Simulation summary

## the first transition state in the aqueous cleavage of the Si-N bond of Si(OH)3-N(SiH3)2 (a cluster model of silicon nitride) by water (helped by NH4⁺), 3 further explicit waters, etchant at 1 mol/L, associative path; at this point: Si-O forms and H transfer
B3LYP-D4/C-PCM results
internuclear distance of the scissile Si–N bond to the leaving group: 1.970 angstrom
absolute value of the imaginary frequency: 742 cm-1
silicon–oxygen separation along the forming bond: 2.014 angstrom
angle between the incoming and leaving groups at the reaction center: 176 deg

## cubic gallium arsenide, silver at the gallium position, charge -2, no free-carrier scattering, 1e20 defects/cm³
PBEsol (partly with r2SCAN force constants) + T-matrix and Boltzmann transport results
remark: the same calculation in r2SCAN missed its lab check on dopants that give free carriers; the defect's scattering is probably a little low
κL reduction at 300 K: 41 %
300 K thermal resistivity rise due to defects: 19 m K/kW

## bare C54-TiSi2(001) versus amorphous SiO2 with 4.1 OH per nm², initial uptake of tricarbonyl(trimethylenemethane)ruthenium after the inhibitor butanal (100 Pa; a full layer wherever it stays), precursor at 10 Pa
transition-state theory on rev-vdW-DF2//r2SCAN+rVV10 (no better than guessing on published processes) results
remark: this method missed its lab check on sticking probabilities; first steps on ideal surfaces, not a film's selectivity; one patch of a glass that a learned potential made; the limits are for a further step that takes 1 s or no time; the reference surface relaxed to a lower form; the slab has a lower form; this approach missed its lab check on selectivity; uptake on TiSi2(001) is rough
lower limit of lg(r_TiSi2(001)/r_SiO2) at 250 °C: -16.9
upper limit of log10 of the uptake rate on TiSi2(001) over that on SiO2 at 250 °C: -14.5

## amorphous SiO2 with 4.1 OH per nm², band of the O-H stretch of hydrogen-bonded OH bonded to Si (the lower in wavenumber of 2 such; one mode per cell), 1.5 nm² cell
DFT (PBEsol) results
remark: one small patch, and a learned potential made the glass
mean bond distance of the stretching bonds: 1.000 angstrom

## α-PbO2-type TiO2 co-doped with 2 V on Ti sites and 2 N on O sites in 8 formula units, lowest arrangement found, stress-free, space group P21
HSE06 on r2SCAN+rVV10 geometries results
remark: not checked against measurements; the α-PbO2-type cell's phonons weren't tested
calculated energy gap: 2.93 eV

## a-In-Ga-O (cation ratio In:Ga = 3:1), O atom (neighbours Ga at 1.90 Å (which has 4 O), In at 2.11 Å (5 O), In at 2.25 Å (6 O), In at 2.33 Å (6 O)), defect-free, quenched sample 3
r2SCAN ΔSCF results
remark: not checked against measurements; a learned potential made the glass
O 1s BE shift vs. mean O BE of the defect-free film: 0.49 eV

## SrTiO3 in Pm-3m, cubic perovskite structure, in shear on (001) along [100], other stresses relaxed
r2SCAN meta-GGA results
remark: in r2SCAN the structure is unstable, or nearly so, even before it's strained
change in volume when sheared to 1.4% strain: 0.0 %
change in volume when sheared to 3.5% strain: 0.0 %
change in volume when sheared to 7% strain: 0.1 %
change in volume when sheared to 10.5% strain: 0.2 %
change in volume when sheared to 14% strain: 0.5 %
change in volume when sheared to 17.5% strain: 0.8 %

## RhCp(CO) adsorbed on Rh(111)
rev-vdW-DF2 results
remark: this method missed its lab check
formation energy ΔEf with respect to solid rhodium and gaseous CH4, H2O and H2: 5.73 eV

## gaseous FeBr(CO)2, name: bromodicarbonyliron
ωB97M-V//ωB97X-D3(BJ) results
remark: not checked against measurements; spin-contaminated
vertical detachment energy of the anion: 2.43 eV

## decomposition of surface-bound MoO(OH)I2 to surface-bound MoO2I2 and hydrogen adatom on Mo(110)
rev-vdW-DF2 results
remark: this method missed its lab check
activation barrier relative to the adsorbed reactant: 0.57 eV

## gas-phase reaction Si(CH3)3(N(CH3)2) + Si(OH)(OSiH3)3 → Si(OH)(CH3)3 + Si(OSiH3)3(N(CH3)2), second reactant: a molecular model of a lone silanol; surface modeled: silica
transition-state theory with Eckart tunneling on PW6B95-D3(BJ)//ωB97X-D3(BJ) results
remark: not checked against measurements; part of the path wasn't followed, so the barrier may be higher
base-10 logarithm of the limiting high-pressure rate constant k∞ in cm³ molecule⁻¹ s⁻¹ at 100 °C: -29.3
base-10 logarithm of the limiting high-pressure rate constant k∞ in cm³ molecule⁻¹ s⁻¹ at 200 °C: -27.2
base-10 logarithm of the limiting high-pressure rate constant k∞ in cm³ molecule⁻¹ s⁻¹ at 300 °C: -25.8
base-10 logarithm of the limiting high-pressure rate constant k∞ in cm³ molecule⁻¹ s⁻¹ at 400 °C: -24.7

## a regular O atom near the interface of amorphous Al2O3 on amorphous InGaZnO4, 3.2 Å into the amorphous Al2O3 from interface 1, total charge +1, reaction: O-H → H on another O, sought towards the channel's middle
r2SCAN + harmonic transition-state theory results
remark: one path at one site in one model; the products have a lower arrangement; only H's modes are counted; no tunnelling; not checked against measurements
hydrogen-to-deuterium isotope effect on the backward reaction rate at 125 °C: 3.8
hydrogen-to-deuterium isotope effect on the backward reaction rate at 400 °C: 2.4

## interstitial B in amorphous Ta36Si14N50, relaxed from the largest voids, mean over sites
r2SCAN meta-GGA results
remark: not checked against measurements; a learned potential made the glass; the glass settled further at some sites
formation energy with μ_B = E(bulk B): -0.03 eV

## H-passivated Ge(111), reaction SiH3(g) + H* → SiH4(g) (abstraction by a radical) at a surface Ge atom, 1.25 nm² cell
rev-vdW-DF2//r2SCAN+rVV10 results
remark: not checked against measurements
reaction energy after desorption of the gaseous product, relative to the separated reactants: -0.95 eV

## ScAl7N8 in Cm, Hf on Sc's site, an ordered alloy
HSE06 hybrid DFT results
remark: this method missed its lab check on levels
ZPL position for hole capture by a center of charge 0: 4.91 eV
relaxation energy E_rel (hole capture, initial charge 0): 1.16 eV
average phonon energy for hole capture in charge state 0: 72 meV
lower limit of the Huang-Rhys parameter for hole capture at q = 0: 16.1
classical barrier for nonradiative hole capture in charge state 0: 3.02 eV
luminescence peak if a centre of charge 0 captures a hole radiatively: 3.75 eV

## gas-phase reaction MoO2Br2 + cyclo[NHSiH2NHSiH2] → MoO2(NHSiH2NHSiH2Br)Br, second reactant: a molecular model of a silazane ring of two Si; surface modeled: silicon nitride
transition-state theory with Eckart tunneling on ωB97M-V//ωB97X-D3(BJ) results
remark: not checked against measurements; a structure keeps a stray imaginary mode; overstated, as the saddle lies below the reactants
base-10 logarithm of the limiting high-pressure rate constant k∞ in cm³ molecule⁻¹ s⁻¹ at 100 °C: -15.7
base-10 logarithm of the limiting high-pressure rate constant k∞ in cm³ molecule⁻¹ s⁻¹ at 200 °C: -15.7
base-10 logarithm of the limiting high-pressure rate constant k∞ in cm³ molecule⁻¹ s⁻¹ at 300 °C: -15.7
base-10 logarithm of the limiting high-pressure rate constant k∞ in cm³ molecule⁻¹ s⁻¹ at 400 °C: -15.7

## gaseous SiCl(OMe)2, name: chlorodimethoxosilicon
ωB97M-V//ωB97X-D3(BJ) results
remark: not checked against measurements
vertical ionisation energy (VIE): 8.06 eV
adiabatic ionization energy: 6.56 eV
E(neutral) − E(anion) with both at the neutral equilibrium geometry: 1.05 eV
adiabatic electron affinity: 2.17 eV
vertical detachment energy of the anion: 3.05 eV

## 4H-SiC(0001), with one H on each top Si atom, N atom (in C6H18HfN3; bonded to 2 C and Hf; one of 3 alike) of the adsorbed product of the step Si-H* + Hf(NMe2)4 → Si-Hf(NMe2)3* + HNMe2, coverage 1.02 per nm²
HSE06 ΔSCF on r2SCAN+rVV10 geometries results
remark: its lab check passed, but had no case like this; the product may have lower forms
N 1s XPS binding energy referred to the vacuum level of the surface before adsorption and calibrated to a single measured peak: 403.26 eV

## diamond cubic Si in Fd-3m, Y on Si's site, net spin 1 μB at charge 0 and 0 μB at charge -1
HSE06 hybrid DFT results
remark: such values missed their lab check
PL band width W(0 K) for electron capture by the 0 state: 0.09 eV
photoluminescence linewidth at 0 K for recombination of a valence-band hole with the defect in charge state -1: 0.07 eV

## amorphous 1:1:4 indium-gallium-zinc oxide, O atom (neighbours Zn at 1.95 Å (which has 3 O), Zn at 1.95 Å (4 O), In at 2.17 Å (5 O), In at 2.29 Å (5 O); 3.07 Å from the defect) at an O vacancy holding one H (charge +1; as H on metal; the missing O was bonded to 4 Zn; nearest metals Zn at 1.9 Å, Zn at 2.1 Å, Zn at 2.4 Å, Zn at 2.8 Å and Zn at 2.9 Å)
LAK ΔSCF on r2SCAN geometries results
remark: not checked against measurements; a learned potential made the glass; without the cell's charged background, about 0.2 eV higher per unit of positive charge
O 1s BE shift vs. mean O BE of the defect-free film: 0.76 eV

## gaseous SiF3(SMe), name: trifluoro(methanethiolato)silane
binary-encounter-Bethe (BEB) theory on Hartree-Fock orbitals with an ωB97M-V threshold results
remark: not checked against measurements
σ_ion (total, electron impact, 12 eV): 0.280 Å²
σ_ion (total, electron impact, 15 eV): 0.933 Å²
σ_ion (total, electron impact, 20 eV): 2.49 Å²
σ_ion (total, electron impact, 30 eV): 5.88 Å²
σ_ion (total, electron impact, 50 eV): 9.20 Å²
σ_ion (total, electron impact, 70 eV): 10.3 Å²

## the reaction CH3CH(CH3)CHC(CH3)CH3* → CH3C(CH3)CHC(CH3)CH3* + H* on Ru(0001)
harmonic transition-state theory on rev-vdW-DF2 results
remark: this method missed its lab check on barriers
log10(kf/s⁻¹) at 200 °C: 12.1
log10(kf/s⁻¹) at 300 °C: 12.3
log10(kf/s⁻¹) at 400 °C: 12.5
log10 of the reverse rate constant in s⁻¹ at 300 °C, per site at unit coverages: 6.5
log10 of the probability of reaction per surface impingement from the gas at 300 °C: 0.0

## amorphous 5:1:6 indium-gallium-zinc oxide, O atom (of a hydroxyl; neighbours Zn at 2.05 Å (which has 4 O), In at 2.10 Å (6 O), In at 2.54 Å (6 O); H at 0.971 Å; 0.97 Å from the defect) at interstitial H (charge +1; as a hydroxyl; nearest metals Zn at 2.2 Å, Zn at 2.5 Å, In at 2.6 Å, In at 2.7 Å and Ga at 2.9 Å), 1 eV broadening, energy scale calibrated to ZnO's measured peak
r2SCAN with half a core hole results
remark: such values missed their lab check; a learned potential made the glass
onset energy of the oxygen K-edge NEXAFS spectrum at the 0.25 Mb level: 533.53 eV
centroid energy of the O K-edge absorption spectrum between 528 and 548 eV: 539.66 eV
O K-edge XAS peak position (1st of 2 peaks): 535.7 eV
absorption peak position E_peak at the O K edge (peak 2 of 2): 540.4 eV

## rock-salt TiN in Fm-3m, As on N's site next to a vacancy of N, in the lowest form on its migration path
r2SCAN meta-GGA results
remark: a rival form or path lies close; not checked against measurements
lowest principal value of the force dipole tensor (positive when it dilates the crystal): 24.3 eV
intermediate eigenvalue of the elastic dipole tensor (positive for lattice expansion): 27.0 eV
largest eigenvalue of the defect force-dipole tensor (positive when the defect expands the lattice): 29.9 eV